First-principles data

| Compound | Space group | Case | Functional | Result |
|---|---|---|---|---|
| Hf₃ZrS₂Se₆ | - | freestanding sheet | DFT (LDA) | electron affinity (EA) 5.34 eV |
| Co-Pt-Cu compound CoPt₂Cu₄ | Immm | (100) slab, 4.0 Å slab | r2SCAN+rVV10 | density of states N(E) averaged over approximately EF ± 0.2 eV 0.479 states/eV per atom; spin polarisation of the electronic states near the Fermi level -34.62 %; max. atomic spin moment ms 2.199 Bohr magnetons |